Calculated properties

PdCu5 (P-62m, No. 189), keeping the PdZn5 lattice by r2SCAN meta-GGA -> resistivity times mean free path, ρλ (along c) 9.508 10⁻¹⁶ Ω m²
HfZr2S6 (R-3, No. 148) by r2SCAN meta-GGA (remark: doubtful: it includes the strain energy of another functional's geometry) -> formation energy -1.8 eV per atom
LaSn2Sb (P4/mmm) by r2SCAN+SOC -> formation energy -0.6 eV per atom
Mo3Ni (Pm-3n, No. 223) by DFT (PBEsol) -> bulk modulus 271 GPa
AlB2N3 (Imm2, No. 44), at 20 gigapascals by r2SCAN meta-GGA -> longest distance from B to its first shell of neighbours 1.601 Å, change in volume -5.666 %
black P (Cmce), -2.25% uniaxial strain along [100], other dimensions held by rVV10 -> density of states within about 0.2 eV of the Fermi level 0.026 states/eV per atom, energy relative to the unstrained cell 6.011 meV/atom, uniaxial stress, positive in tension -4.303 GPa
AlSnTe3 (P-31m, No. 162), biaxially strained by -2% in the (0001) plane by DFT-LDA -> volume 30 Å³ per atom
Ga5N2PAs2 (R3m) by HSE06 hybrid DFT -> density of states within about 0.2 eV of the Fermi level 0.045 states/eV per atom